Nd2ReC2 [Pnma] by DFT-r2SCAN => resistivity–mean free path product along the worst axis 40.2 ×10⁻¹⁶ Ω m²
CaCu2P2 [I4/mmm] by DFT-r2SCAN => resistivity–mean free path product along the worst axis 33.8 ×10⁻¹⁶ Ω m²
Mn3ZnCN [P-3m1] by DFT-r2SCAN => resistivity–mean free path product along the worst axis 42.5 ×10⁻¹⁶ Ω m²
As$_2$PdS$_3$Sc$_6$ [C2/m, No. 12] by DFT-r2SCAN => resistivity–mean free path product along the worst axis 41.4 ×10⁻¹⁶ Ω m²
AgInBi2 [P4/mmm] by r2SCAN+rVV10 => resistivity–mean free path product along the worst axis 15.8 ×10⁻¹⁶ Ω m²
DyAuAl [Pnma] by DFT-r2SCAN => resistivity–mean free path product along the worst axis 31.0 ×10⁻¹⁶ Ω m²
TaRh5Ga4 [P4/mmm] by DFT-r2SCAN => resistivity–mean free path product along the worst axis 21.8 ×10⁻¹⁶ Ω m²
La$_3$SbTe$_2$ [Immm, No. 71] by r2SCAN+rVV10 => resistivity–mean free path product along the worst axis 19.7 ×10⁻¹⁶ Ω m²
MnRh$_9$Sc$_2$ [P4/mmm, No. 123] by DFT-r2SCAN => resistivity–mean free path product along the worst axis 12.8 ×10⁻¹⁶ Ω m²
Rh$_3$Sc [P6$_3$/mmc, No. 194] by DFT-r2SCAN => resistivity–mean free path product along the worst axis 10.6 ×10⁻¹⁶ Ω m²
LaNi2P2 [P4/nmm] by DFT-r2SCAN => resistivity–mean free path product along the worst axis 40.0 ×10⁻¹⁶ Ω m²
Ga$_5$Mn$_2$Ti$_4$ [P2/m, No. 10] by DFT-r2SCAN => resistivity–mean free path product along the worst axis 42.8 ×10⁻¹⁶ Ω m²
ScZn$_2$Zr [P4/mmm, No. 123] by DFT-r2SCAN => resistivity–mean free path product along the worst axis 19.8 ×10⁻¹⁶ Ω m², current spin polarisation P -15 %
Ni$_2$PdZn$_3$Zr$_3$ [P$\bar{6}$2m, No. 189] by DFT-r2SCAN => resistivity–mean free path product along the worst axis 19.0 ×10⁻¹⁶ Ω m²
Ni$_2$Pd$_3$Pt$_2$ [C2/m, No. 12] by DFT-r2SCAN => resistivity–mean free path product along the worst axis 13.3 ×10⁻¹⁶ Ω m², current spin polarisation P 32 %
AlSi$_2$Ti$_2$ [P4/mbm, No. 127] by DFT-r2SCAN => resistivity–mean free path product along the worst axis 20.0 ×10⁻¹⁶ Ω m², current spin polarisation P 20 %